Calculated properties

bare GaN(10-10), ordered monolayer of the thiol C11H25NS (R-SH → RS* + H*, R = 11-aminoundecyl, H* on a surface anion), 4.06 molecules per nm², 2 per cell
functional: optB88-vdW on rev-vdW-DF2 geometries
remark: this kind of calculation missed its lab check; such changes were mostly too negative
change in work function on coating (the step in the vacuum level, with no band bending): -1.01 eV

bare NiAl(110) surface, ordered monolayer of the thiol C2H6S (R-SH → RS* + ½ H2, R = ethyl), 4.33 molecules per nm², 1 per cell
functional: BEEF-vdW on rev-vdW-DF2 geometries
remark: this kind of calculation missed its lab check; such changes were mostly too negative
change in work function on coating: -1.11 eV

hydroxylated monoclinic HfO2(001) surface carrying 7.6 bridging OH per nm², ordered monolayer of the aminosilane C12H29NSi (O-H* + R-SiMe2(NMe2) → O-SiMe2R* + HNMe2, R = octyl), 2.53 molecules per nm², 2 per cell
functional: BEEF-vdW on rev-vdW-DF2 geometries
remark: this kind of calculation missed its lab check; such changes were mostly too negative
change in work function on coating (the step in the vacuum level, with no band bending): -0.33 eV

clean θ-TaN(0001) (Ta-terminated), ordered monolayer of the amine C6H7N (R-NH2 → RNH2*, R = phenyl), 4.48 molecules per nm², 2 per cell
functional: optB88-vdW on rev-vdW-DF2 geometries
remark: this kind of calculation missed its lab check; such changes were mostly too negative; noisy by about 0.05 eV; a ring has leant over, and binds through its carbons
change in work function on coating: -2.30 eV